the Lu vacancy on Lu-terminated CrB-type LuSi(010), ideal cut, lowest-energy termination; DFT-r2SCAN (remark: this method missed its lab check on pure metals' adatoms; uses lower magnetic states in which it wasn't relaxed; this ideal face wouldn't be stable in equilibrium); diffusion barrier Em along [001] 2.82 eV; activation energy for diffusion along [001] (formation + migration), stoichiometric crystal at 300 °C 3.27 eV; Em (⊥ [001]) 2.99 eV; ΔEf + ΔEm for diffusive transport perpendicular to [001], stoichiometric crystal at 300 °C 3.44 eV
diamond (C), migration of the manganese interstitial, path: the lowest for long-range travel, charge 0; DFT-r2SCAN (remark: a change of spin could lower the barrier); E_mig 1.69 eV
cubic CoSi (#198), complex of one Co atom on an Si site and one Si vacancy; DFT-PBEsol (remark: the same calculation in r2SCAN missed its lab check on diffusion in compounds; uses lower magnetic states in which it wasn't relaxed); E_mig 1.11 eV; activation energy for diffusion (formation + migration), stoichiometric crystal at 300 °C 4.27 eV
hexagonal La2O3 (#164), migration of the nickel interstitial, path: the lowest for long-range travel within one plane, charge 0; DFT-HSE06 (remark: not checked against measurements); E_mig 0.77 eV; volume of migration, defined as +∂Em/∂p -4.7 Å³; ∂Em/∂ε_biax in the (001) plane, tensile strain positive 156 meV/%; minimum strain derivative of the migration barrier over orientations, uniaxial stress along [100] (tensile strain positive) -7 meV/%; largest (most positive) strain coefficient of the migration energy among orientations, under uniaxial tension along [100] 61 meV/%
scandium adatom on a (010)-oriented, Sc/Si-terminated surface of CrB-structure ScSi, ideal bulk truncation, energetically most favorable termination; DFT-r2SCAN (remark: this method missed its lab check on pure metals' adatoms; uses lower magnetic states in which it wasn't relaxed); diffusion barrier Em along [001] 0.26 eV; activation energy for diffusion along [001] (formation + migration), stoichiometric crystal at 300 °C 3.00 eV; Em (⊥ [001]) 0.56 eV; ΔEf + ΔEm for diffusive transport perpendicular to [001], stoichiometric crystal at 300 °C 3.30 eV
orthorhombic Ni2Si (#62), complex of one Ni atom on an Si site and one Si vacancy; DFT-r2SCAN (remark: this method missed its lab check on diffusion in compounds; uses lower magnetic states in which it wasn't relaxed); migration energy along the b axis 1.13 eV; activation energy for diffusion along b (formation + migration), stoichiometric crystal at 300 °C 3.00 eV; diffusion barrier along [010] with the lowest metastable state along the pathway as the energy zero 1.08 eV
cubic Rh (#225), vacancy-mediated migration of lithium, substituting for Rh, as a complex with a vacant Rh site; PBEsol on r2SCAN geometries (remark: not checked against measurements); barrier to long-range 3D migration 1.78 eV; maximum saddle-point energy of the dopant-moving jumps, with the lowest dopant–vacancy pair as zero 0.54 eV; solute–vacancy binding enthalpy at 0 K (positive when the pair is bound) 0.01 eV
zircon-type HfSiO4, migration of the fluorine interstitial, path: the lowest for long-range travel along one line, charge +1; DFT-HSE06 (remark: not checked against measurements); E_mig 2.15 eV
Ir (Fm-3m), Ir migration by the vacancy mechanism, self-diffusion; DFT-r2SCAN (remark: not checked against measurements); barrier to long-range 3D migration 2.65 eV
hexagonal AlV2C (#194), vacancy-mediated migration of ruthenium, substituting for Al, as a complex with a vacant Al site; DFT-r2SCAN (remark: not checked against measurements; activation energies built on it missed their lab check); migration barrier within the (001) plane 1.13 eV; maximum saddle-point energy of the dopant-moving jumps, with the lowest dopant–vacancy pair as zero 1.13 eV
lone copper atom adsorbed on the (210) plane of its own fcc crystal (Cu), surface reconstruction not considered; DFT-PBEsol (remark: the same calculation in r2SCAN missed its lab check; this ideal face wouldn't be stable in equilibrium); diffusion barrier Em along [001] 0.77 eV; Em (⊥ [001]) 0.91 eV
Cu vacancy on the Al/Cu-terminated (20-1) surface of C2/m CuAl, surface atoms displaced to the most stable 1×1 structure found, β = 125° setting; RPBE (remark: the same calculation in r2SCAN missed its lab check on pure metals' adatoms; a lower path may exist; this form of the face wouldn't be stable in equilibrium); Em (⊥ [0-10]) 1.25 eV
C54-TiSi2, migration of the boron interstitial, path: the lowest for long-range travel along one line; RPBE (remark: not checked against measurements); E_mig 1.61 eV; volume of migration, defined as +∂Em/∂p 5.2 Å³; ∂Em/∂ε_biax in the (001) plane, tensile strain positive -119 meV/%; strain coefficient of the migration energy under uniaxial tension along [100] -44 meV/%
cubic Ta (#229), migration of the silver interstitial; RPBE on r2SCAN geometries (remark: not checked against measurements; activation energies built on it missed their lab check); barrier to long-range 3D migration 0.10 eV
bixbyite In2O3 (#206), indium-vacancy-assisted migration of indium-site zinc, path: the lowest for long-range travel, charge -4; DFT-r2SCAN (remark: the pair may not be bound; not checked against measurements); E_mig 2.01 eV
single Lu adatom on the Lu-terminated (100) surface of C15-Al2Lu, ideal bulk truncation, energetically most favorable termination; DFT-r2SCAN (remark: this method missed its lab check on pure metals' adatoms; its lowest form is Lu on Al's site plus Al adatom; uses lower magnetic states in which it wasn't relaxed; this ideal face wouldn't be stable in equilibrium); energy barrier to surface migration in the slower of two mutually perpendicular directions 1.44 eV; activation energy of diffusion, formation plus migration (along the slower of two perpendicular surface axes, stoichiometric crystal at 300 °C) 1.91 eV; migration barrier counted from the lowest metastable state on its path (along the slower of two perpendicular surface axes) 0.91 eV; hopping barrier in the faster of two perpendicular in-plane directions 1.09 eV; activation energy of diffusion, formation plus migration (along the faster of two perpendicular surface axes, stoichiometric crystal at 300 °C) 1.56 eV; migration barrier counted from the lowest metastable state on its path (along the faster of two perpendicular surface axes) 0.55 eV
the Al vacancy on Al/Y-terminated D019 Al3Y(0001), ideal cut; DFT-r2SCAN (remark: this method missed its lab check on pure metals' adatoms; this ideal face wouldn't be stable in equilibrium); energy barrier to migration 0.84 eV; activation energy for diffusion (formation + migration), stoichiometric crystal at 300 °C 1.20 eV
missing rhodium atom on the B20 RhSi(100) surface terminated by both rhodium and silicon, ideal bulk truncation, energetically most favorable termination; DFT-PBEsol (remark: the same calculation in r2SCAN missed its lab check on pure metals' adatoms); hopping barrier in the faster of two perpendicular in-plane directions 2.30 eV; activation energy of diffusion, formation plus migration (along the faster of two perpendicular surface axes, stoichiometric crystal at 300 °C) 3.41 eV; energy barrier to surface migration in the slower of two mutually perpendicular directions 2.57 eV; activation energy of diffusion, formation plus migration (along the slower of two perpendicular surface axes, stoichiometric crystal at 300 °C) 3.68 eV
cubic AlNi (#221), vacancy-mediated migration of palladium, substituting for Ni, as a complex with a vacant Ni site; PBEsol on r2SCAN geometries (remark: not checked against measurements; an upper bound; activation energies built on it missed their lab check); barrier to long-range 3D migration 2.61 eV; maximum saddle-point energy of the dopant-moving jumps, with the lowest dopant–vacancy pair as zero 2.49 eV
Ta2AlC (P63/mmc), Cu migration by the vacancy mechanism, on Al's site, paired with a vacancy of Al; optB86b-vdW on r2SCAN geometries (remark: not checked against measurements; activation energies built on it missed their lab check); migration barrier within the (001) plane 0.66 eV; maximum saddle-point energy of the dopant-moving jumps, with the lowest dopant–vacancy pair as zero 0.56 eV
Nb (Im-3m), N migration by the interstitial mechanism, path: the lowest for long-range travel; DFT-PBEsol (remark: an unconfirmed saddle); E_mig 1.48 eV
diffusion of the Al self-interstitial in bulk RhAl; DFT-PBEsol (remark: the same calculation in r2SCAN missed its lab check); E_mig 0.19 eV
HfO2 (Pca21), Li migration by the interstitial mechanism, path: the lowest for long-range travel along one line, charge +1; DFT-PBEsol (remark: not checked against measurements); E_mig 1.13 eV; volume of migration, defined as +∂Em/∂p 0.1 Å³; ∂Em/∂ε_biax in the (001) plane, tensile strain positive -9 meV/%; strain coefficient of the migration energy under uniaxial tension along [100] -12 meV/%
cubic ZrN (#225), migration of the manganese interstitial; DFT-r2SCAN (remark: not checked against measurements); barrier to long-range 3D migration 0.36 eV; transition-state solution energy of Mn, highest saddle, vs. elemental bulk Mn 7.51 eV
hexagonal NbSi2 (#180), niobium self-interstitial; RPBE (remark: the same calculation in r2SCAN missed its lab check on diffusion in compounds; a lower path may exist); migration barrier perpendicular to the c axis 1.02 eV; Ea for diffusion in the a–b plane, formation energy included, stoichiometric material at 300 °C 6.68 eV
cubic ScAl3 (#221), vacancy-mediated migration of molybdenum, substituting for Al, as a complex with a vacant Al site; PBEsol on r2SCAN geometries (remark: not checked against measurements; activation energies built on it missed their lab check); barrier to long-range 3D migration 1.93 eV; maximum saddle-point energy of the dopant-moving jumps, with the lowest dopant–vacancy pair as zero 1.93 eV
osbornite (TiN), titanium-vacancy-assisted migration of titanium-site copper, path: the lowest for long-range travel; DFT-r2SCAN (remark: not checked against measurements); E_mig 2.90 eV
trigonal Ta2N (#162), vacancy-mediated migration of silicon, substituting for Ta, as a complex with a vacant Ta site; PBEsol on r2SCAN geometries (remark: not checked against measurements; activation energies built on it missed their lab check); barrier to long-range 3D migration 3.53 eV; maximum saddle-point energy of the dopant-moving jumps, with the lowest dopant–vacancy pair as zero 3.53 eV
theta-Al2O3 (#12), migration of the fluorine interstitial, path: the lowest for long-range travel along one line, charge -1; DFT-r2SCAN (remark: not checked against measurements); E_mig 0.65 eV; volume of migration, defined as +∂Em/∂p -2.6 Å³; ∂Em/∂ε_biax in the (001) plane, tensile strain positive 45 meV/%; strain coefficient of the migration energy under uniaxial tension along [100] 112 meV/%
orthorhombic NiSi (#62), migration of the nickel vacancy, matrix self-diffusion, conventional cell with b < a < c; DFT-r2SCAN (remark: not checked against measurements; an upper bound; activation energies built on it missed their lab check); barrier to long-range 3D migration 2.54 eV
silicon adatom on a (110)-oriented, Si/Ti-terminated surface of FeB-structure TiSi, surface reconstruction not considered; RPBE (remark: the same calculation in r2SCAN missed its lab check on pure metals' adatoms; another, rearranged cut of this plane is lower; this ideal face wouldn't be stable in equilibrium); diffusion barrier Em along [001] 1.23 eV; Em (⊥ [001]) 1.32 eV
Ru_ad on Al-terminated RuAl(210) (CsCl prototype), ideal bulk truncation, energetically most favorable termination; DFT-PBEsol (remark: the same calculation in r2SCAN missed its lab check on pure metals' adatoms; its lowest form is Ru on Al's site plus Al adatom; uses lower magnetic states in which it wasn't relaxed); diffusion barrier Em along [001] 1.15 eV; activation energy for diffusion along [001] (formation + migration), stoichiometric crystal at 300 °C 2.33 eV; diffusion barrier along [001] measured from the lowest-energy metastable state on the pathway 0.80 eV